{"formula": "SiO2 on Si3N4", "case": "Si atom (bonded to 2 O at 1.68 to 1.69 Å, 1 N at 1.71 Å and 1 Si at 2.36 Å; 1.4 Å from the defect's centre; 0.3 Å into the amorphous SiO2 from the interface) at an O vacancy (charge -2; 0.4 Å into the amorphous SiO2 from the interface) in a stack", "xc": "r2SCAN ΔSCF on HSE06 geometries", "remark": "atoms' shifts narrowly missed their lab check; one small model of the interface; the carrier is trapped on other atoms nearby; the frozen core made Si's shifts 12% too large in test molecules; includes this model's interface dipole", "Si 2p core-electron binding energy shift (ΔCEBE), zeroed at the interior average of the amorphous Si3N4 film without the defect [eV]": -1.91}
{"formula": "HfO2 on Si(001)", "case": "Si atom (bonded to 3 Si at 2.35 to 2.43 Å and 1 Hf at 3.15 Å; 0.0 Å from the defect's centre; 0.3 Å into the Si from the interface) at a Si dangling bond (backed by three Si) (charge -1; 0.3 Å into the Si from the interface) in a stack", "xc": "PBEsol ΔSCF on HSE06 geometries", "remark": "atoms' shifts narrowly missed their lab check; one small model of the interface; the frozen core made Si's shifts 12% too large in test molecules", "ΔBE(Si 2p) vs. the interior mean of defect-free Si [eV]": -0.76, "initial-state component of the Si 2p binding-energy shift, referenced to the average peak position inside the pristine silicon [eV]": -0.65, "final-state relaxation part of the Si 2p chemical shift vs. the average line inside defect-free silicon [eV]": -0.11}
{"formula": "(001)-oriented monoclinic HfO2 on amorphous SiO2", "case": "Si atom (bonded to 1 H at 1.48 Å and 4 O at 1.67 to 1.76 Å; bonded to the added H; 4.7 Å into the amorphous SiO2 from the interface) at interstitial H (charge -1; 4.7 Å into the amorphous SiO2 from the interface) in a stack", "xc": "HSE06 ΔSCF", "remark": "atoms' shifts narrowly missed their lab check; one small model of the interface; the frozen core made Si's shifts 12% too large in test molecules", "Si 2p core-level shift (CLS) referenced to the same atom in the defect-free cell [eV]": -2.24}
{"formula": "SiO2 on Si(111) (model 2)", "case": "Si atom (bonded to 1 O at 1.55 Å and 3 Si at 2.36 to 2.41 Å; 1.5 Å from the defect's centre; 0.7 Å into the Si from the interface) at an O dangling bond (backed by one Si) (charge -1; 0.8 Å into the amorphous SiO2 from the interface) in a stack", "xc": "HSE06 ΔSCF", "remark": "atoms' shifts narrowly missed their lab check; one small model of the interface; the frozen core made Si's shifts 12% too large in test molecules", "ΔBE(Si 2p) vs. the interior mean of defect-free Si [eV]": -0.82}
{"formula": "SiO2/GaN (polar faces)", "case": "Si atom (bonded to 2 O at 1.57 to 1.67 Å, 1 N at 1.80 Å and 1 Si at 2.37 Å; 1.5 Å from the defect's centre; 1.0 Å into the amorphous SiO2 from the interface at the N face (000-1) of GaN) at an O vacancy (charge 0; 1.3 Å into the amorphous SiO2 from the interface at the N face (000-1) of GaN) in a stack", "xc": "HSE06 ΔSCF", "remark": "atoms' shifts narrowly missed their lab check; one small model of the interface; the frozen core made Si's shifts 12% too large in test molecules", "Si 2p core-level shift (CLS) referenced to the same atom in the defect-free cell [eV]": -0.82}
{"formula": "SiO2/Si0.75Ge0.25(001) strained to Si", "case": "Si atom (bonded to 1 O at 1.64 Å, 2 Si at 2.33 to 2.35 Å and 1 Ge at 2.39 Å; bonded to the added O; 1.0 Å into the Si0.75Ge0.25 from the interface) at a Si dangling bond (backed by two Si and one Ge, a model of the Pb1 centre) with added OH (charge 0; 0.2 Å into the amorphous SiO2 from the interface) in a stack", "xc": "PBEsol ΔSCF on HSE06 geometries", "remark": "atoms' shifts narrowly missed their lab check; one small model of the interface; the alloy is an ordered stand-in; the frozen core made Si's shifts 12% too large in test molecules", "Si 2p core-level shift relative to the mean binding energy inside defect-free Si0.75Ge0.25 [eV]": 0.57, "ΔE_init(Si 2p) relative to the mean binding energy inside defect-free Si0.75Ge0.25 [eV]": 0.15, "screening contribution to the Si 2p core-level shift, referenced to the average inside the Si0.75Ge0.25 without the defect [eV]": 0.42}
{"formula": "SiO2/4H-SiC(1-100)", "case": "Si atom (bonded to 1 H at 1.74 Å and 3 C at 1.81 to 1.86 Å; bonded to the added H; 1.4 Å into the 4H-SiC from the interface) at interstitial H (charge +1; 2.9 Å into the 4H-SiC from the interface) in a stack", "xc": "HSE06 ΔSCF", "remark": "atoms' shifts narrowly missed their lab check; one small model of the interface; the frozen core made Si's shifts 12% too large in test molecules", "Si 2p core-level shift relative to the mean binding energy inside defect-free 4H-SiC [eV]": 1.81}
{"formula": "Si(001)/nitrided SiO2/HfO2 stack", "case": "Si atom (bonded to 1 F at 1.59 Å, 1 O at 1.64 Å and 2 Si at 2.34 Å; bonded to the added F; 0.5 Å into the Si from the Si/SiO2 interface at the channel's upper face) at a Si dangling bond (backed by two Si and one O) with added F (charge 0; 0.2 Å into the amorphous SiO2 from the Si/SiO2 interface at the channel's upper face) in a stack", "xc": "PBEsol ΔSCF on HSE06 geometries", "remark": "atoms' shifts narrowly missed their lab check; one small model of the interface; the frozen core made Si's shifts 12% too large in test molecules", "Si 2p core-level shift (CLS) referenced to the same atom in the defect-free cell [eV]": 0.79, "Si 2p chemical shift due to initial-state effects, relative to the same atom in the defect-free system [eV]": 0.64, "final-state component of the Si 2p CLS vs. the same atom in the defect-free cell [eV]": 0.15}
{"formula": "4H-SiC", "sg": "P63mc", "case": "Mg on Si's site next to a vacancy of C, 4H polytype, charge -2, on the C site with 4 Si at 1.88 to 1.90 Å and the Si site with 4 C at 1.88 to 1.89 Å, atom: Si with 3 C at 1.90 to 1.93 Å, 1.9 Å from the defect", "xc": "r2SCAN ΔSCF", "remark": "such values missed their lab check; the frozen core may make Si's shifts 10 to 20% too large", "Si 2p core-level shift relative to the same site in the perfect crystal [eV]": -2.05, "Si 2p XPS chemical shift vs. the mean of all silicon sites in the defect-free crystal [eV]": -2.03, "Si 2p BE shift due to initial-state effects, relative to the same lattice site in the pristine bulk [eV]": -1.58, "final-state contribution to the Si 2p core-level shift relative to the same site in the perfect crystal [eV]": -0.47}
{"formula": "SiO2/Si0.5Ge0.5(001) strained to Si", "case": "Si atom (bonded to 3 O at 1.64 to 1.66 Å and 1 Si at 2.51 Å; 1.3 Å from the defect's centre; 3.7 Å into the amorphous SiO2 from the interface) at an O vacancy (charge 0; 4.5 Å into the amorphous SiO2 from the interface) in a stack", "xc": "r2SCAN ΔSCF on HSE06 geometries", "remark": "atoms' shifts narrowly missed their lab check; one small model of the interface; the alloy is an ordered stand-in; a final state kept from drawing electrons into an empty level; the frozen core made Si's shifts 12% too large in test molecules", "Si 2p core-level shift (CLS) referenced to the same atom in the defect-free cell [eV]": -0.59}
{"formula": "Hf0.5Zr0.5O2/SiO2 on Si(001)", "case": "Si atom (bonded to 1 O at 1.65 Å and 3 Si at 2.37 to 2.49 Å; 1.3 Å from the defect's centre; 0.4 Å into the Si from the Si/SiO2 interface at the channel's upper face) at an O vacancy (charge 0; 0.1 Å into the amorphous SiO2 from the Si/SiO2 interface at the channel's upper face) in a stack", "xc": "HSE06 ΔSCF", "remark": "atoms' shifts narrowly missed their lab check; one small model of the interface; the frozen core made Si's shifts 12% too large in test molecules", "ΔBE(Si 2p) vs. the interior mean of defect-free Si [eV]": 1.19}
{"formula": "Si3N4 on (001)-oriented Si", "case": "Si atom (bonded to 1 N at 1.82 Å and 2 Si at 2.36 to 2.45 Å; 3.2 Å from the defect's centre; 1.0 Å into the Si from the interface) at an N vacancy with added H (charge 0; 0.3 Å into the amorphous Si3N4 from the interface) in a stack", "xc": "r2SCAN ΔSCF on HSE06 geometries", "remark": "atoms' shifts narrowly missed their lab check; one small model of the interface; atoms move off their sites; the frozen core made Si's shifts 12% too large in test molecules", "ΔBE(Si 2p) vs. the interior mean of defect-free Si [eV]": 0.86}
{"formula": "beta-Si3N4", "sg": "P63/m", "case": "Mg on Si's site next to Si on N's site, charge +1, on the N site with 3 Si at 1.73 Å, atom: Si with 3 N at 1.88 to 2.02 Å, part of the defect", "xc": "r2SCAN ΔSCF", "remark": "such values missed their lab check; the frozen core may make Si's shifts 10 to 20% too large", "EB(Si 2p) − EB(Si 2p, perfect crystal) [eV]": -0.67, "initial-state component of the silicon 2p XPS chemical shift, referenced to the defect-free host [eV]": -0.45, "final-state contribution to the Si 2p core-level shift relative to the perfect crystal [eV]": -0.22}
{"formula": "diamond-cubic Ge", "sg": "Fd-3m", "case": "Ga on Ge's site next to Si on Ge's site, at the measured lattice, charge -1, atom: Si with 1 Ga at 2.38 Å and 3 Ge at 2.40 Å, part of the defect", "xc": "PBEsol ΔSCF on r2SCAN geometries", "remark": "such values missed their lab check; one k-point can split like atoms by about 0.3 eV; the frozen core may make Si's shifts 10 to 20% too large", "Si 2p core-level binding energy shift relative to substitutional Si on the Ge site in charge state 0 [eV]": -0.51}
{"formula": "HfO2/SiO2 bilayer on (001)-oriented Si0.75Ge0.25 epitaxially strained to the Si lattice", "case": "Si atom (bonded to 1 Cl at 2.08 Å, 2 Ge at 2.34 Å and 1 Si at 2.46 Å; bonded to the added Cl; 0.8 Å into the Si0.75Ge0.25 from the Si0.75Ge0.25/SiO2 interface at the channel's lower face) at a Si dangling bond (backed by two Ge and one Si) with added Cl (charge 0; 0.1 Å into the Si0.75Ge0.25 from the Si0.75Ge0.25/SiO2 interface at the channel's lower face) in a stack", "xc": "PBEsol ΔSCF on HSE06 geometries", "remark": "atoms' shifts narrowly missed their lab check; one small model of the interface; the alloy is an ordered stand-in; the frozen core made Si's shifts 12% too large in test molecules", "Si 2p core-level shift (CLS) referenced to the same atom in the defect-free cell [eV]": 0.72, "Si 2p chemical shift due to initial-state effects, relative to the same atom in the defect-free system [eV]": 0.73, "final-state component of the Si 2p CLS vs. the same atom in the defect-free cell [eV]": -0.01}
{"formula": "HfO2/SiO2 bilayer on (001)-oriented Si0.5Ge0.5 epitaxially strained to the Si lattice", "case": "Si atom (bonded to 2 O at 1.64 to 1.66 Å, 1 Si at 2.31 Å and 1 Ge at 2.33 Å; bonded to the added O; 0.8 Å into the Si0.5Ge0.5 from the Si0.5Ge0.5/SiO2 interface at the channel's upper face) at a Si dangling bond (backed by one Ge, one O and one Si) with added OH (charge 0; 0.2 Å into the amorphous SiO2 from the Si0.5Ge0.5/SiO2 interface at the channel's upper face) in a stack", "xc": "HSE06 ΔSCF", "remark": "atoms' shifts narrowly missed their lab check; one small model of the interface; the alloy is an ordered stand-in; the frozen core made Si's shifts 12% too large in test molecules", "Si 2p core-level shift relative to the mean binding energy inside defect-free Si0.5Ge0.5 [eV]": 1.44}